DFT results

CuTi6Te2(10-10) surface (P-62m), 12.2 Å thick by r²SCAN => surface energy 1.4 J/m2
Ta2ZrSi2(100) surface (P4/mbm), 10.3 Å thick by GGA-PBEsol => surface energy 2.8 J/m2
Sc3Pd2Zn (P4/mmm), (110) surface, 4.7 Å film by r²SCAN => surface energy 1.3 J/m2
Cu4Ti3Ge2(10-10) surface (P-62m), 5.3 Å thick by r²SCAN => surface energy 2.1 J/m2
IrTiSc(100) surface (Pnma), 9.7 Å thick by r2SCAN+SOC (remark: doubtful: it includes the strain energy of another functional's geometry) => surface energy 1.9 J/m2
vanadium tetraphosphide(001) surface (C2/m), 4.9 Å thick by r²SCAN => surface energy 1.6 J/m2
PbBa2(001) surface (Pnma), 21.2 Å thick by SG4 (remark: doubtful: it includes the strain energy of another functional's geometry) => surface energy 0.7 J/m2
SnMgSr(100) surface (Pnma), 16.2 Å thick by LDA (remark: doubtful: it includes the strain energy of another functional's geometry) => surface energy 1.0 J/m2
NbBiBa2O6(010) surface (C2/m), 6.0 Å thick by HSE06 => surface energy 0.4 J/m2
Ge2Si2C(100) surface (Imm2), 5.4 Å thick by SevenNet-l3i5 (machine-learned potential) => surface energy 0.8 J/m2
ScY4Se4(110) surface (I4/m), 18.5 Å thick by SCAN+rVV10 (remark: doubtful: it includes the strain energy of another functional's geometry) => surface energy 0.9 J/m2
CoTiP(001) surface (Pnma), 6.8 Å thick by HSE06 (remark: doubtful: it includes the strain energy of another functional's geometry) => surface energy 3.0 J/m2
NiPt6Co2(010) surface (Fmmm), 16.8 Å thick by GGA-PBEsol => surface energy 2.0 J/m2
Ga2CuPtCa(100) surface (P4/nmm), 4.3 Å thick by GGA-PBEsol => surface energy 1.1 J/m2
CoW(11-20) surface (R-3m), 4.0 Å thick by GGA-PBEsol => surface energy 2.8 J/m2
PtCo2Fe(100) surface (I-4m2), 7.2 Å thick by EAM (force field) => surface energy 2.4 J/m2
Al2GaPdRh2Hf3(010) surface (Amm2), 18.6 Å thick by LDA (remark: doubtful: it includes the strain energy of another functional's geometry) => surface energy 2.5 J/m2
Cd2In2O5 (R3m), (11-20) surface, 7.1 Å film by vdW-DF2 (remark: doubtful: it includes the strain energy of another functional's geometry) => surface energy 0.8 J/m2
SrCuGaSi2 (I-4m2), (100) surface, 4.3 Å film by GGA-PBEsol => surface energy 1.0 J/m2
In5AsSb4(010) surface (Cm), 9.1 Å thick by LDA (remark: doubtful: it includes the strain energy of another functional's geometry) => surface energy 0.5 J/m2
Sc3In2Te6 (C2/m), (110) surface, 17.8 Å film by SG4 (remark: doubtful: it includes the strain energy of another functional's geometry) => surface energy 0.4 J/m2
cubic boron arsenide(110) surface (F-43m), 16.9 Å thick by LAK (remark: doubtful: it includes the strain energy of another functional's geometry) => surface energy 1.6 J/m2
Hg2BeTe3(100) surface (Cmc2_1), 19.6 Å thick by r²SCAN => surface energy 0.1 J/m2
Ta2NbRu (Fm-3m), (110) surface, 11.3 Å film by SevenNet-0 (machine-learned potential) => surface energy 2.2 J/m2